gallium(III) phosphide (GaP), Cu<sub>Ga</sub> defect, total spin moment of 2 μB in the 0 charge state and 1 μB in the -1 charge state; DD-r2SCAN (remark: such values missed their lab check); vertical emission energy if radiative (electron capture at charge 0): 1.84 eV; vertical photoionization energy (electron release from charge -1): 2.05 eV; vertical emission energy if radiative (hole capture at charge -1): 0.31 eV; vertical photoionization energy (hole release from charge 0): 0.51 eV
beta-silicon nitride (P6<sub>3</sub>/m), P<sub>Si</sub>-O<sub>i</sub>, total spin moment of 1 μB in the 0 charge state and 0 μB in the -1 charge state; DFT-r2SCAN (remark: it has rearranged away from the named sites; such energies were too low in their lab check); vertical emission energy if radiative (electron capture at charge 0): 3.02 eV; vertical photoionization energy (electron release from charge -1): 4.65 eV; vertical emission energy if radiative (hole capture at charge -1): 0.34 eV; vertical photoionization energy (hole release from charge 0): 1.97 eV
α-aluminium oxide (R-3c), Tc<sub>Al</sub> defect, total spin moment of 1 μB in the +3 charge state and 2 μB in the +2 charge state; DFT-r2SCAN (remark: one charge would lose its carrier to a band; such energies were too low in their lab check); vertical emission energy if radiative (electron capture at charge +3): 6.36 eV; vertical photoionization energy (hole release from charge +3): 0.79 eV
quartz (silicon dioxide) (P3<sub>2</sub>21), P<sub>Si</sub>-H<sub>i</sub>, net spin moment: 1 μB for charge +1, 0 μB for charge 0, metastable defect configuration for charge +1; HISS (remark: one charge is never the lowest (negative U); such values missed their lab check); vertical emission energy if radiative (electron capture at charge +1): 1.68 eV; vertical photoionization energy (electron release from charge 0): 8.76 eV; vertical emission energy if radiative (hole capture at charge 0): 0.21 eV; vertical photoionization energy (hole release from charge +1): 7.29 eV
β-gallia, Na<sub>Ga</sub> defect, Ga site surrounded by 6 O atoms averaging 2.00 Å away, m<sub>tot</sub>(q = -1) = 1 μB, m<sub>tot</sub>(q = -2) = 0 μB; HISS (remark: such values missed their lab check); vertical emission energy if radiative (electron capture at charge -1): 1.84 eV; vertical photoionization energy (electron release from charge -2): 4.67 eV
monoclinic zirconium oxide, vanadium on the zirconium site, total spin moment of 1 μB in the +2 charge state and 0 μB in the +1 charge state; DFT-HSE06 (remark: the same atoms are lower as another defect; such energies were too low in their lab check); vertical emission energy if radiative (electron capture at charge +2): 3.60 eV
3C-silicon carbide (F-43m), Cl<sub>C</sub> defect, total spin moment of 0 μB in the +3 charge state and 1 μB in the +2 charge state; DFT-r2SCAN (remark: such energies were too low in their lab check); vertical emission energy if radiative (electron capture at charge +3): 0.62 eV; vertical photoionization energy (electron release from charge +2): 0.88 eV; vertical emission energy if radiative (hole capture at charge +2): 0.84 eV; vertical photoionization energy (hole release from charge +3): 1.10 eV
monoclinic HfO2 (P21/c), Si on Hf's site next to Si on Hf's site, net spin 0 μB at charge -2 and 1 μB at charge -3, in a metastable form at charge -2; DFT-HSE06 (remark: a lower electronic state was found; one charge is never the lowest (negative U); the pair isn't bound at some charges; the host also self-traps holes; such energies were too low in their lab check); vertical emission energy if radiative (hole capture at charge -3): 3.36 eV
diamond cubic Si (Fd-3m), Bi on Si's site next to interstitial N, net spin 0 μB at charge +2 and 1 μB at charge +1; DFT-HSE06 (remark: such energies were too low in their lab check); vertical emission energy if radiative (electron capture at charge +2): 0.86 eV; vertical photoionization energy (hole release from charge +2): 0.28 eV
hexagonal germanium oxide, N<sub>O</sub> defect, total spin moment of 1 μB in the 0 charge state and 0 μB in the -1 charge state; DFT-HSE06 (remark: such energies were too low in their lab check); vertical emission energy if radiative (electron capture at charge 0): 0.89 eV; vertical photoionization energy (electron release from charge -1): 3.18 eV; vertical emission energy if radiative (hole capture at charge -1): 2.41 eV; vertical photoionization energy (hole release from charge 0): 4.69 eV
zinc(II) oxide (ZnO), Ga<sub>Zn</sub>-V<sub>O</sub>, total spin moment of 1 μB in the +2 charge state and 0 μB in the +1 charge state; DD-r2SCAN (remark: one charge is never the lowest (negative U); the pair isn't bound at some charges; such values missed their lab check); vertical emission energy if radiative (electron capture at charge +2): 0.79 eV; vertical photoionization energy (electron release from charge +1): 3.14 eV; vertical emission energy if radiative (hole capture at charge +1): 0.21 eV; vertical photoionization energy (hole release from charge +2): 2.56 eV
bixbyite indium sesquioxide (Ia-3), Sn<sub>In</sub>-V<sub>O</sub>, In site surrounded by 6 O atoms averaging 2.19 Å away, m<sub>tot</sub>(q = +3) = 0 μB, m<sub>tot</sub>(q = +2) = 1 μB; DFT-r2SCAN (remark: one charge is never the lowest (negative U); the pair isn't bound at some charges; the host also self-traps holes; such energies were too low in their lab check); vertical emission energy if radiative (hole capture at charge +2): 0.88 eV
cubic Y2O3 (Ia-3), Ni on Y's site, on the Y site with 6 O neighbours at a mean 2.28 Å, net spin 2 μB at charge -1 and 1 μB at charge -2, in a metastable form at charge -1; DD-r2SCAN (remark: the host also self-traps holes; such values missed their lab check); vertical emission energy if radiative (hole capture at charge -2): 3.86 eV
ZrSiO4 (I41/amd), interstitial H, net spin 0 μB at charge +1 and 1 μB at charge 0; HISS (remark: one charge is never the lowest (negative U); such values missed their lab check); vertical emission energy if radiative (electron capture at charge +1): 0.08 eV; vertical photoionization energy (electron release from charge 0): 2.03 eV; vertical emission energy if radiative (hole capture at charge 0): 5.39 eV; vertical photoionization energy (hole release from charge +1): 7.34 eV
cubic BAs (F-43m), interstitial H, net spin 1 μB at charge 0 and 0 μB at charge -1, in a metastable form at charge 0; DD-r2SCAN (remark: such values missed their lab check); vertical emission energy if radiative (electron capture at charge 0): 0.75 eV; vertical photoionization energy (electron release from charge -1): 1.43 eV; vertical emission energy if radiative (hole capture at charge -1): 0.45 eV; vertical photoionization energy (hole release from charge 0): 1.13 eV
cubic carbon (C) (Fd-3m), Rh<sub>C</sub> defect, total spin moment of 0 μB in the +1 charge state and 1 μB in the 0 charge state; DFT-HSE06 (remark: such energies were too low in their lab check); vertical emission energy if radiative (electron capture at charge +1): 2.12 eV; vertical photoionization energy (electron release from charge 0): 2.74 eV; vertical emission energy if radiative (hole capture at charge 0): 2.55 eV; vertical photoionization energy (hole release from charge +1): 3.18 eV
ordered Hf<sub>0.5</sub>Zr<sub>0.5</sub>O<sub>2</sub> (Pc), Ta<sub>Hf</sub>-H<sub>i</sub>, total spin moment of 0 μB in the +2 charge state and 1 μB in the +1 charge state; DD-r2SCAN (remark: one charge is never the lowest (negative U); the pair isn't bound at some charges; the host also self-traps holes; such values missed their lab check); vertical emission energy if radiative (hole capture at charge +1): 3.80 eV; vertical photoionization energy (hole release from charge +2): 5.72 eV
wurtzite GaN (P63mc), Al on Ga's site next to Li on Ga's site, net spin 3 μB at charge +1 and 2 μB at charge 0; DD-r2SCAN (remark: the same atoms are lower as another defect; the spin is unsure; such values missed their lab check); vertical emission energy if radiative (electron capture at charge +1): 2.72 eV; vertical photoionization energy (hole release from charge +1): 0.97 eV
MgO (Fm-3m), Cd on Mg's site, net spin 1 μB at charge +1 and 0 μB at charge 0; HISS (remark: such values missed their lab check); vertical emission energy if radiative (electron capture at charge +1): 6.25 eV; vertical photoionization energy (hole release from charge +1): 1.56 eV
gallium(III) arsenide (GaAs), Sn<sub>Ga</sub>-V<sub>As</sub>, net spin moment: 1 μB for charge +1, 0 μB for charge 0, metastable defect configuration for charge +1; HISS (remark: one charge is never the lowest (negative U); such values missed their lab check); vertical emission energy if radiative (electron capture at charge +1): 0.31 eV; vertical photoionization energy (electron release from charge 0): 1.54 eV; vertical emission energy if radiative (hole capture at charge 0): 0.18 eV; vertical photoionization energy (hole release from charge +1): 1.41 eV
aluminum nitride (AlN), Au<sub>Al</sub> defect, total spin moment of 1 μB in the -1 charge state and 0 μB in the -2 charge state; DFT-HSE06 (remark: such energies were too low in their lab check); vertical emission energy if radiative (electron capture at charge -1): 2.13 eV; vertical photoionization energy (electron release from charge -2): 3.50 eV; vertical emission energy if radiative (hole capture at charge -2): 2.09 eV; vertical photoionization energy (hole release from charge -1): 3.46 eV